Simulation summary

CaZrSO6 (P312, no. 149)
functional: r²SCAN
elastic constant C33: 129.3 GPa
elastic constant C44: 42.65 GPa
Poisson's ratio (Hill average): 0.300
longitudinal speed of sound in a polycrystal: 6.981 km/s
transverse speed of sound in a polycrystal: 3.730 km/s
elastic Debye temperature: 540.4 K

Al4N2AsSb (Pmm2, no. 25), -1% isotropic strain within the (100) plane
functional: r²SCAN
density of states within about 0.2 eV of the Fermi level: 0.213 states/eV per atom

Ba2TaGeO6 (P4/mmm, no. 123)
functional: HSE
elastic constant C33: 131.1 GPa
elastic constant C44: 93.26 GPa
Poisson's ratio (Hill average): 0.203
longitudinal speed of sound in a polycrystal: 5.602 km/s
transverse speed of sound in a polycrystal: 3.421 km/s
elastic Debye temperature: 471.4 K

YInMn2O7 (Imma, no. 74)
functional: BLYP
remark: doubtful: it includes the strain energy of another functional's geometry
energy of formation: -2.26 eV/atom

MgHg2Be2Te5 (R3m, no. 160)
functional: PET-OMAD-S (machine-learned potential)
remark: without LO-TO splitting
top optical phonon: 481 cm-1

CrB-type VB (Cmcm, no. 63), -0.75% [100] uniaxial strain
functional: r²SCAN
density of states within about 0.2 eV of the Fermi level: 0.288 states/eV per atom
mean Fermi velocity: 4.198 10⁵ m/s
energy relative to the unstrained cell: 0.784 meV/atom
uniaxial stress, positive in tension: -3.651 GPa

Nb2SSeTe2 (P3m1, no. 156), P3m1 configuration, 20% heteroatomic pairs
functional: optPBE-vdW
remark: doubtful: it includes the strain energy of another functional's geometry
energy of formation: -0.71 eV/atom

In2Al3N4P (I-4m2, no. 119)
functional: PET-OMAD-S (machine-learned potential)
remark: without LO-TO splitting
top optical phonon: 681 cm-1